{"formula": "tetragonal AgCu5", "sg": "P4/mmm, No. 123", "case": "ε_[110] = +1.5%, uniaxial", "xc": "DFT-LDA", "cell volume per atom [Å³/atom]": 11.9}